Calculated properties

Q: What does RPBE on rescaled r2SCAN geometries give for an isolated 2.9 nm thick (110) slab of molybdenum [#229] (slab of 13 atomic layers, ordered F adlayer (7.1 atoms/nm²) on the top surface, 300 K, transport along [001]) (remark: not checked against measurements)?
A: The ballistic conductance normalised to width is 39.0 G₀/nm, the Sharvin conductance per unit cross section GSh/A is 1.04 ×10¹⁵ S/m², the ballistic conductance per area normalized to the bulk value is 0.831, the conductivity ratio σ/σ_bulk assuming equal, constant relaxation times is 0.691 and the ballistic conductance relative to the clean film along the same crystal direction is 0.813.

Q: What does RPBE on rescaled r2SCAN geometries give for an isolated 0.71 nm thick (0001) slab of tungsten monocarbide [#187] (5 atomic planes, W termination on each side, ordered H adsorption on the top surface at 6.8 atoms nm⁻², [112̄0] transport at 300 K) (remark: not checked against measurements)?
A: The ballistic electrical conductance per unit width with a rigid -0.2 eV shift of the Fermi level is 5.31 G₀/nm, the ballistic electrical conductance per unit width with a rigid -0.1 eV shift of the Fermi level is 5.87 G₀/nm, the ballistic electrical conductance per unit width with a rigid +0.1 eV shift of the Fermi level is 6.24 G₀/nm and the ballistic electrical conductance per unit width with a rigid +0.2 eV shift of the Fermi level is 5.83 G₀/nm.

Q: What does RPBE on rescaled r2SCAN geometries give for a free-standing 0.82 nm thick (11-20) film of Cu2Al3 [P-3m1] (4 atomic layers, 300 K, current along [1-100]) (remark: not checked against measurements)?
A: The ballistic electrical conductance per unit width with a rigid -0.2 eV shift of the Fermi level is 6.23 G₀/nm, the ballistic electrical conductance per unit width with a rigid -0.1 eV shift of the Fermi level is 6.10 G₀/nm, the ballistic electrical conductance per unit width with a rigid +0.1 eV shift of the Fermi level is 6.96 G₀/nm and the ballistic electrical conductance per unit width with a rigid +0.2 eV shift of the Fermi level is 7.13 G₀/nm.

Q: What does PBEsol on rescaled r2SCAN geometries give for a free-standing 0.23 nm thick (0001) film of Ti [P63/mmc] (1 atomic layer, 300 K, current along [11-20]) (remark: not checked against measurements)?
A: The ballistic conductance normalised to width is 5.59 G₀/nm, the Sharvin conductance per unit cross section GSh/A is 1.89 ×10¹⁵ S/m², the ballistic conductance per area normalized to the bulk value is 2.89, the conductivity ratio σ/σ_bulk assuming equal, constant relaxation times is 4.07 and the ratio of majority-spin to total ballistic conductance is 75 %.

Q: What does PBEsol on rescaled r2SCAN geometries give for an isolated 4.02 nm thick (0001) slab of rhenium [#194] (at 300 K, for charge transport in the [112̄0] direction in a slab of 18 atomic planes) (remark: not checked against measurements; a lower magnetic state may have been missed)?
A: The ballistic conductance normalised to width is 54.0 G₀/nm, the Sharvin conductance per unit cross section GSh/A is 1.05 ×10¹⁵ S/m², the ballistic conductance per area normalized to the bulk value is 0.905 and the conductivity ratio σ/σ_bulk assuming equal, constant relaxation times is 0.883.

Q: What does RPBE on rescaled PBEsol geometries give for an isolated 4 nm thick (111) slab of cobalt metal [#225] (at 300 K, for charge transport in the [12̄1] direction in a slab of 20 atomic planes) (remark: not checked against measurements; a lower magnetic state may have been missed)?
A: The ballistic electrical conductance per unit width with a rigid -0.2 eV shift of the Fermi level is 59.5 G₀/nm, the ballistic electrical conductance per unit width with a rigid -0.1 eV shift of the Fermi level is 62.3 G₀/nm, the ballistic electrical conductance per unit width with a rigid +0.1 eV shift of the Fermi level is 67.5 G₀/nm and the ballistic electrical conductance per unit width with a rigid +0.2 eV shift of the Fermi level is 71.2 G₀/nm.

Task: estimate the PBEsol + non-self-consistent spin-orbit coupling on rescaled r2SCAN geometries result for an isolated 0.2 nm thick (112) slab of diplatinum silicide [#139] (1-atomic-layer slab, [11̄0] transport direction, 300 K) (remark: not checked against measurements).
Answer: ballistic electrical conductance per unit width with a rigid -0.2 eV shift of the Fermi level 4.74 G₀/nm, ballistic electrical conductance per unit width with a rigid -0.1 eV shift of the Fermi level 4.80 G₀/nm, ballistic electrical conductance per unit width with a rigid +0.1 eV shift of the Fermi level 2.98 G₀/nm and ballistic electrical conductance per unit width with a rigid +0.2 eV shift of the Fermi level 3.03 G₀/nm

Q: What does r2SCAN give for an isolated 3.05 nm thick (101̄0) slab of tantalum(III) nitride [#187] (asymmetric slab of 24 atomic layers, Ta-terminated top surface, T = 300 K, transport along [12̄10]) (remark: not checked against measurements)?
A: The ballistic electrical conductance per unit width with a rigid -0.2 eV shift of the Fermi level is 13.0 G₀/nm, the ballistic electrical conductance per unit width with a rigid -0.1 eV shift of the Fermi level is 11.2 G₀/nm, the ballistic electrical conductance per unit width with a rigid +0.1 eV shift of the Fermi level is 8.87 G₀/nm and the ballistic electrical conductance per unit width with a rigid +0.2 eV shift of the Fermi level is 7.27 G₀/nm.

Task: estimate the r2SCAN result for a free-standing 1.91 nm thick (100) film of OsSi [Pm-3m] (13 atomic layers, both faces Si-terminated, 300 K, current along [011]) (remark: not checked against measurements; magnetic here, unlike the bulk, perhaps spuriously; functionals differ widely on its moments; another spin state competes).
Answer: ballistic electrical conductance per unit width with a rigid -0.2 eV shift of the Fermi level 13.7 G₀/nm, ballistic electrical conductance per unit width with a rigid -0.1 eV shift of the Fermi level 14.2 G₀/nm, ballistic electrical conductance per unit width with a rigid +0.1 eV shift of the Fermi level 11.1 G₀/nm and ballistic electrical conductance per unit width with a rigid +0.2 eV shift of the Fermi level 9.64 G₀/nm

Q: What does RPBE on rescaled r2SCAN geometries give for an isolated 1.06 nm thick (100) slab of titanium(III) nitride [#225] (slab of 5 atomic layers, ordered N adlayer (5.6 atoms/nm²) on the top surface, 300 K, transport along [011]) (remark: not checked against measurements)?
A: The ballistic electrical conductance per unit width with a rigid -0.2 eV shift of the Fermi level is 13.1 G₀/nm, the ballistic electrical conductance per unit width with a rigid -0.1 eV shift of the Fermi level is 14.0 G₀/nm, the ballistic electrical conductance per unit width with a rigid +0.1 eV shift of the Fermi level is 14.9 G₀/nm and the ballistic electrical conductance per unit width with a rigid +0.2 eV shift of the Fermi level is 15.1 G₀/nm.

Q: What does RPBE on rescaled r2SCAN geometries give for an isolated 2.99 nm thick (0001) slab of elemental ruthenium [#194] (slab of 14 atomic layers, ordered F adlayer (7.9 atoms/nm²) on the top surface, 300 K, transport along [11̄00]) (remark: not checked against measurements)?
A: The ballistic electrical conductance per unit width with a rigid -0.2 eV shift of the Fermi level is 50.7 G₀/nm, the ballistic electrical conductance per unit width with a rigid -0.1 eV shift of the Fermi level is 51.3 G₀/nm, the ballistic electrical conductance per unit width with a rigid +0.1 eV shift of the Fermi level is 52.9 G₀/nm and the ballistic electrical conductance per unit width with a rigid +0.2 eV shift of the Fermi level is 53.0 G₀/nm.

Q: What does PBEsol + non-self-consistent spin-orbit coupling give for an isolated 1.13 nm thick (111) slab of platinum [#225] (slab of 5 atomic layers, ordered N adlayer (7.5 atoms/nm²) on the top surface, 300 K, transport along [101̄]) (remark: not checked against measurements)?
A: The ballistic electrical conductance per unit width with a rigid -0.2 eV shift of the Fermi level is 16.6 G₀/nm, the ballistic electrical conductance per unit width with a rigid -0.1 eV shift of the Fermi level is 16.5 G₀/nm, the ballistic electrical conductance per unit width with a rigid +0.1 eV shift of the Fermi level is 13.8 G₀/nm and the ballistic electrical conductance per unit width with a rigid +0.2 eV shift of the Fermi level is 12.2 G₀/nm.

Q: What does PBEsol on rescaled r2SCAN geometries give for an isolated 1.24 nm thick (010) slab of titanium disilicide [#70] (shortest axis: a, longest axis: c, atomic layers: 18, termination: Si on both faces (cut 0.72 Å above the next Ti layer), top-face adsorbate: ordered N, coverage: 4.9 atoms/nm², temperature: 300 K, transport direction: [101̄]) (remark: not checked against measurements; partly reconstructed from the ideal cut)?
A: The ballistic conductance normalised to width is 5.58 G₀/nm, the Sharvin conductance per unit cross section GSh/A is 0.351 ×10¹⁵ S/m², the ballistic conductance per area normalized to the bulk value is 0.600, the conductivity ratio σ/σ_bulk assuming equal, constant relaxation times is 0.422 and the ballistic conductance relative to the clean film along the same crystal direction is 0.762.

Task: estimate the r2SCAN result for an isolated 1.28 nm thick (100) slab of nickel monosilicide [#62] (20 atomic planes, both sides ending in Si 0.87 Å above the adjacent Ni plane as cut, ordered H overlayer adsorbed on the upper side at 5.4 atoms nm⁻², current in the [010] direction at 300 K) (remark: not checked against measurements).
Answer: ballistic electrical conductance per unit width with a rigid -0.2 eV shift of the Fermi level 8.60 G₀/nm, ballistic electrical conductance per unit width with a rigid -0.1 eV shift of the Fermi level 7.85 G₀/nm, ballistic electrical conductance per unit width with a rigid +0.1 eV shift of the Fermi level 8.45 G₀/nm and ballistic electrical conductance per unit width with a rigid +0.2 eV shift of the Fermi level 8.68 G₀/nm

Task: estimate the PBEsol + non-self-consistent spin-orbit coupling on rescaled r2SCAN geometries result for a free-standing 0.75 nm thick (100) film of OsAl [Pm-3m] (5 atomic layers, both faces Al-terminated, 300 K, current along [011]) (remark: not checked against measurements).
Answer: ballistic electrical conductance per unit width with a rigid -0.2 eV shift of the Fermi level 6.90 G₀/nm, ballistic electrical conductance per unit width with a rigid -0.1 eV shift of the Fermi level 5.75 G₀/nm, ballistic electrical conductance per unit width with a rigid +0.1 eV shift of the Fermi level 4.74 G₀/nm and ballistic electrical conductance per unit width with a rigid +0.2 eV shift of the Fermi level 4.13 G₀/nm

Q: What does r2SCAN give for an isolated 0.2 nm thick (010) slab of Ru₂Si [#62] (1-atomic-layer slab, [001] transport direction, 300 K) (remark: not checked against measurements; magnetic here, unlike the bulk, perhaps spuriously)?
A: The ballistic conductance normalised to width is 1.14 G₀/nm, the Sharvin conductance per unit cross section GSh/A is 0.440 ×10¹⁵ S/m², the ballistic conductance per area normalized to the bulk value is 0.812, the conductivity ratio σ/σ_bulk assuming equal, constant relaxation times is 0.998 and the ratio of majority-spin to total ballistic conductance is 33 %.

Task: estimate the r2SCAN result for an isolated 3.08 nm thick (111) slab of elemental rhodium [#225] (slab of 14 atomic layers, ordered O adlayer (8 atoms/nm²) on the top surface, 300 K, transport along [12̄1]) (remark: not checked against measurements).
Answer: ballistic electrical conductance per unit width with a rigid -0.2 eV shift of the Fermi level 65.1 G₀/nm, ballistic electrical conductance per unit width with a rigid -0.1 eV shift of the Fermi level 64.6 G₀/nm, ballistic electrical conductance per unit width with a rigid +0.1 eV shift of the Fermi level 61.6 G₀/nm and ballistic electrical conductance per unit width with a rigid +0.2 eV shift of the Fermi level 62.2 G₀/nm

Q: What does RPBE on rescaled r2SCAN geometries give for an isolated 1.96 nm thick (111) slab of Al₂Sc [#227] (17-atomic-layer slab, both surfaces Al-terminated, unrelaxed spacing of 1.64 Å to the subsurface Sc layer, T = 300 K, transport along [101̄]) (remark: not checked against measurements)?
A: The ballistic electrical conductance per unit width with a rigid -0.2 eV shift of the Fermi level is 13.6 G₀/nm, the ballistic electrical conductance per unit width with a rigid -0.1 eV shift of the Fermi level is 12.3 G₀/nm, the ballistic electrical conductance per unit width with a rigid +0.1 eV shift of the Fermi level is 9.23 G₀/nm and the ballistic electrical conductance per unit width with a rigid +0.2 eV shift of the Fermi level is 8.67 G₀/nm.

Q: What does RPBE on rescaled r2SCAN geometries give for an isolated 1.1 nm thick (110) slab of Al₃Os₂ [#139] (at 300 K, for charge transport in the [11̄1̄] direction in a slab of 5 atomic planes) (remark: not checked against measurements)?
A: The ballistic electrical conductance per unit width with a rigid -0.2 eV shift of the Fermi level is 6.27 G₀/nm, the ballistic electrical conductance per unit width with a rigid -0.1 eV shift of the Fermi level is 7.05 G₀/nm, the ballistic electrical conductance per unit width with a rigid +0.1 eV shift of the Fermi level is 5.74 G₀/nm and the ballistic electrical conductance per unit width with a rigid +0.2 eV shift of the Fermi level is 4.94 G₀/nm.

Task: estimate the RPBE on rescaled r2SCAN geometries result for an isolated 5.12 nm thick (111) slab of iridium [#225] (at 300 K, for charge transport in the [101̄] direction in a slab of 23 atomic planes) (remark: not checked against measurements).
Answer: ballistic conductance normalised to width 114 G₀/nm, Sharvin conductance per unit cross section GSh/A 1.71 ×10¹⁵ S/m², ballistic conductance per area normalized to the bulk value 0.858 and conductivity ratio σ/σ_bulk assuming equal, constant relaxation times 0.747

Task: estimate the PBEsol on rescaled r2SCAN geometries result for an isolated 0.67 nm thick (100) slab of niobium monophosphide [#109] (slab of 4 atomic layers, ordered O adlayer (2.6 atoms/nm²) on the top surface, 300 K, transport along [001]) (remark: not checked against measurements; functionals differ widely on its moments).
Answer: ballistic conductance normalised to width 1.91 G₀/nm, Sharvin conductance per unit cross section GSh/A 0.222 ×10¹⁵ S/m², ballistic conductance per area normalized to the bulk value 8.28, conductivity ratio σ/σ_bulk assuming equal, constant relaxation times 6.10 and ballistic conductance relative to the clean film along the same crystal direction 0.808

Q: What does r2SCAN give for an isolated 3.12 nm thick (111) slab of gold dialuminide [#225] (27-atomic-layer slab, both surfaces Al-terminated, unrelaxed spacing of 0.87 Å to the subsurface Au layer, T = 300 K, transport along [12̄1]) (remark: not checked against measurements)?
A: The ballistic conductance normalised to width is 25.4 G₀/nm, the Sharvin conductance per unit cross section GSh/A is 0.631 ×10¹⁵ S/m², the ballistic conductance per area normalized to the bulk value is 0.853 and the conductivity ratio σ/σ_bulk assuming equal, constant relaxation times is 0.642.

Task: estimate the RPBE on rescaled r2SCAN geometries result for a free-standing 0.7 nm thick (110) film of Nb [Im-3m] (3 atomic layers, with 6.4 N atoms/nm² adsorbed in an ordered layer on the top face, 300 K, current along [1-1-1]) (remark: not checked against measurements).
Answer: ballistic conductance normalised to width 8.76 G₀/nm, Sharvin conductance per unit cross section GSh/A 0.958 ×10¹⁵ S/m², ballistic conductance per area normalized to the bulk value 0.522, conductivity ratio σ/σ_bulk assuming equal, constant relaxation times 0.348 and ballistic conductance relative to the clean film along the same crystal direction 0.672

Q: What does RPBE on rescaled r2SCAN geometries give for a free-standing 2.94 nm thick (110) film of MoSi2 [I4/mmm] (13 atomic layers, with 5.6 F atoms/nm² adsorbed in an ordered layer on the top face, 300 K, current along [1-1-1]) (remark: not checked against measurements)?
A: The ballistic conductance normalised to width is 7.63 G₀/nm, the Sharvin conductance per unit cross section GSh/A is 0.199 ×10¹⁵ S/m², the ballistic conductance per area normalized to the bulk value is 1.37, the conductivity ratio σ/σ_bulk assuming equal, constant relaxation times is 0.880 and the ballistic conductance relative to the clean film along the same crystal direction is 0.897.

Q: What does r2SCAN give for an isolated 0.84 nm thick (112̄0) slab of Al₃Pd₂ [#164] (at 300 K, for charge transport in the [0001] direction in a slab of 4 atomic planes) (remark: not checked against measurements)?
A: The ballistic conductance normalised to width is 6.46 G₀/nm, the Sharvin conductance per unit cross section GSh/A is 0.593 ×10¹⁵ S/m², the ballistic conductance per area normalized to the bulk value is 1.37 and the conductivity ratio σ/σ_bulk assuming equal, constant relaxation times is 1.11.

Q: What does RPBE on rescaled r2SCAN geometries give for an isolated 1.75 nm thick (100) slab of cobalt monosilicide [#198] (32 atomic layers, Co/Si termination on both surfaces, each cut 0.87 Å above the next Co/Si layer, ordered F adlayer on the top surface at 5.2 atoms/nm², T = 300 K, transport along the lower-conductance in-plane <100> direction) (remark: not checked against measurements; functionals differ widely on its moments)?
A: The ballistic electrical conductance per unit width with a rigid -0.2 eV shift of the Fermi level is 5.29 G₀/nm, the ballistic electrical conductance per unit width with a rigid -0.1 eV shift of the Fermi level is 4.29 G₀/nm, the ballistic electrical conductance per unit width with a rigid +0.1 eV shift of the Fermi level is 3.55 G₀/nm and the ballistic electrical conductance per unit width with a rigid +0.2 eV shift of the Fermi level is 3.82 G₀/nm.

Q: What does r2SCAN give for a free-standing 1.19 nm thick (111) film of Ag [Fm-3m] (5 atomic layers, with 6.9 Cl atoms/nm² adsorbed in an ordered layer on the top face, 300 K, current along [1-21]) (remark: not checked against measurements; the adsorbed atoms are so close that they probably repel and overlap)?
A: The ballistic conductance normalised to width is 11.3 G₀/nm, the Sharvin conductance per unit cross section GSh/A is 0.737 ×10¹⁵ S/m², the ballistic conductance per area normalized to the bulk value is 0.849, the conductivity ratio σ/σ_bulk assuming equal, constant relaxation times is 0.616 and the ballistic conductance relative to the clean film along the same crystal direction is 0.840.

Task: estimate the RPBE on rescaled r2SCAN geometries result for an isolated 0.89 nm thick (001) slab of AlCu₃ [#59] (8 atomic planes, both surfaces mixed Al-Cu, terminating cut 0.77 Å above the next Cu plane, b longer than a, at 300 K, conduction along [100]) (remark: not checked against measurements).
Answer: ballistic electrical conductance per unit width with a rigid -0.2 eV shift of the Fermi level 10.2 G₀/nm, ballistic electrical conductance per unit width with a rigid -0.1 eV shift of the Fermi level 9.67 G₀/nm, ballistic electrical conductance per unit width with a rigid +0.1 eV shift of the Fermi level 8.94 G₀/nm and ballistic electrical conductance per unit width with a rigid +0.2 eV shift of the Fermi level 8.92 G₀/nm

Task: estimate the PBEsol on rescaled r2SCAN geometries result for an isolated 0.87 nm thick (0001) slab of tantalum disilicide [#180] (at 300 K, for charge transport in the [101̄0] direction in a slab of 4 atomic planes) (remark: not checked against measurements).
Answer: ballistic conductance normalised to width 6.20 G₀/nm, Sharvin conductance per unit cross section GSh/A 0.551 ×10¹⁵ S/m², ballistic conductance per area normalized to the bulk value 1.53 and conductivity ratio σ/σ_bulk assuming equal, constant relaxation times 1.25

Q: What does PBEsol on rescaled r2SCAN geometries give for an isolated 1.11 nm thick (110) slab of tantalum(IV) carbide [#225] (at 300 K, for charge transport in the [11̄0] direction in a slab of 7 atomic planes) (remark: not checked against measurements)?
A: The ballistic electrical conductance per unit width with a rigid -0.2 eV shift of the Fermi level is 9.12 G₀/nm, the ballistic electrical conductance per unit width with a rigid -0.1 eV shift of the Fermi level is 8.40 G₀/nm, the ballistic electrical conductance per unit width with a rigid +0.1 eV shift of the Fermi level is 9.25 G₀/nm and the ballistic electrical conductance per unit width with a rigid +0.2 eV shift of the Fermi level is 9.12 G₀/nm.

Task: estimate the PBEsol on rescaled r2SCAN geometries result for an isolated 0.46 nm thick (101̄0) slab of Al₃Ir [#194] (4 atomic layers, Al-terminated on both sides, T = 300 K, transport along [0001]) (remark: not checked against measurements; partly reconstructed from the ideal cut).
Answer: ballistic conductance normalised to width 3.91 G₀/nm, Sharvin conductance per unit cross section GSh/A 0.656 ×10¹⁵ S/m², ballistic conductance per area normalized to the bulk value 1.67 and conductivity ratio σ/σ_bulk assuming equal, constant relaxation times 1.82

Task: estimate the PBEsol + non-self-consistent spin-orbit coupling on rescaled r2SCAN geometries result for an isolated 1.9 nm thick (101̄0) slab of Al₃Pt₂ [#164] (16 atomic layers, Al-terminated on both sides, T = 300 K, transport along [12̄10]) (remark: not checked against measurements).
Answer: ballistic electrical conductance per unit width with a rigid -0.2 eV shift of the Fermi level 10.8 G₀/nm, ballistic electrical conductance per unit width with a rigid -0.1 eV shift of the Fermi level 10.1 G₀/nm, ballistic electrical conductance per unit width with a rigid +0.1 eV shift of the Fermi level 8.77 G₀/nm and ballistic electrical conductance per unit width with a rigid +0.2 eV shift of the Fermi level 8.57 G₀/nm